Simulation summary

## Zr6SiSb2 (space group No. 189), (10-10) facet, slab thickness = 13.0 Å
PBEsol results
WF: 3.80 eV

## YNi3AlTl (space group No. 74)
PBEsol results
calculated band gap E_g: 0.00 eV

## Li2MnTeO6 (space group No. 5), neutral Te-on-Li antisite defect (TeLi) (6-fold site), calculated in a cell of 30 atoms
RS-DDH results
remark: doubtful
calculated max. energy gap near E_F: 2.431 eV

## AgCl (space group P42/mnm), (110) surface, 17.5 Å film
HSE06 results
remark: doubtful: the cells may differ in a second way, such as a distortion that only some of them made, so their differences needn't come from the stated change
calculated band gap E_g: 2.85 eV
lab value: bulk AgCl (Fm-3m): band gap 3.25 eV (indirect)

## Mn2Co5 (space group No. 12)
PBEsol results
cell parameter a: 4.234 Å
unit cell dimension b: 2.446 Å
unit-cell parameter c: 14.06 Å
density ρ: 9.276 g/cm^3
mean nearest-neighbour distance: 2.431 Å
mean Mn–neighbor distance (12 nearest neighbors): 2.438 Å

## Mg6La2Si3 (space group P31m), neutral Si vacancy, 66-atom cell
r2SCAN results
density of electronic states g(E) within roughly 0.4 eV on either side of the Fermi level: 0.253 states/eV per atom

## TiWCr2N2 (space group No. 99), (110) facet, slab thickness = 8.3 Å
HSE06 results
calculated band gap E_g: 0.00 eV

## ScHf2Co4Si4 (space group No. 12), Ti-for-Hf substitution (TiHf), 1 out of 6
r²SCAN+SOC results
remark: doubtful: it includes the strain energy of another functional's geometry
substitutional energy: 0.19 eV

## In2Ga2BAs5 (space group No. 119), Bi-for-As substitution (BiAs) (next to 4 Ga), 1 out of 25
optB88-vdW results
remark: doubtful: it includes the strain energy of another functional's geometry
substitutional energy: 1.14 eV

## V6IrAu (space group No. 200), neutral Ir-on-Au antisite defect (Ir_Au), 32-atom simulation cell, with respect to the elemental phases
PET-OMat-S (machine-learned potential) results
energy of formation: -1.92 eV

## Y3RhPd2In2Sn (space group Amm2), (010) surface, 19.7 Å film
PBEsol results
specific surface energy: 1.48 J m⁻²

## Zr4N (space group No. 64)
PBEsol results
density of electronic states g(E) within roughly 0.2 eV on either side of the Fermi level: 0.776 states/eV per atom
arithmetic mean of the Voigt and Reuss shear moduli: 59.70 GPa
E_VRH: 153.5 GPa
Poisson's ratio (Voigt–Reuss–Hill average): 0.285
polycrystalline longitudinal elastic wave velocity v_l: 5.449 km s⁻¹
transverse sound velocity v_t of the polycrystalline aggregate: 2.986 km s⁻¹

## K2NaGaI4 (space group No. 10), neutral Ga-on-I antisite defect (GaI) (next to 2 Ga, 3 K and 1 Na), calculated in a cell of 32 atoms
DSH results
calculated ε(lowest unoccupied) − ε(highest occupied): 1.665 eV
total spin magnetic moment of the cell: 2 Bohr magnetons
maximum local spin moment: 0.470 Bohr magnetons

## LiTl2GaF6 (space group No. 164), neutral Tl vacancy (VTl), 30-atom simulation cell, with respect to the elemental phases
r2SCAN results
energy of formation: 3.70 eV

## In4Al2P5Sb (space group No. 1), neutral Sb self-interstitial (Sb_i), 48-atom simulation cell, with respect to the elemental phases
PBEsol results
remark: doubtful
energy of formation: 3.56 eV

## Ni6Zn2N (space group Fm-3m), (111) surface, 16.6 Å film
BEEF-vdW results
density of electronic states g(E) within roughly 0.2 eV on either side of the Fermi level: 0.534 states/eV per atom

## PbSe$_2$ (space group I4/mcm), Er substitutional on Pb, 1 in 8
r2SCAN results
calculated max. energy gap near E_F: 0.254 eV
calculated ε(lowest unoccupied) − ε(highest occupied): 0.000 eV

## Cu3Au-type VPt3, Na-for-Pt substitution (Na_Pt), 1 out of 24
HSE06 results
substitutional energy: 1.86 eV

## Y2Si2O7 (space group P21/m), Cr substituting for Si (site 2 of 2), 1 in 8
PBEsol results
remark: doubtful: two programs disagree under PBEsol
maximum local spin moment: 1.510 Bohr magnetons

## TaTiCoRu5 (space group No. 6)
r²SCAN+rVV10 results
density of electronic states g(E) within roughly 0.4 eV on either side of the Fermi level: 1.091 states/eV per atom

## InGa3Se4, Al-for-Ga substitution (AlGa) (site 3 of 3) in a sheet, 1 out of 12
vdW-DF3-opt2 results
EA: 4.44 eV

## Pb2Cd2Sn4Te3S5 (space group No. 8)
PBEsol results
density ρ: 6.424 g/cm^3
mean nearest-neighbour distance: 2.735 Å
cell parameter a: 14.76 Å
unit cell dimension b: 8.272 Å
unit-cell parameter c: 8.275 Å
conventional unit cell angle β: 122.0 degrees

## Ag2CuAsO4 (space group No. 1), H-for-O substitution (HO) (site 3 of 4), 1 out of 16
AM05 results
total spin magnetic moment of the cell: 1 Bohr magnetons
maximum local spin moment: 0.430 Bohr magnetons

## VNi2Al (space group No. 225), Zn-for-Al substitution (Zn_Al), 1 out of 8
r²SCAN+SOC results
density of electronic states g(E) within roughly 0.4 eV on either side of the Fermi level: 0.927 states/eV per atom